Within DFT (r2SCAN), LiGa6Al [P4/mmm] (at 10 GPa) is found to have a calculated band-gap energy of 0.00 eV.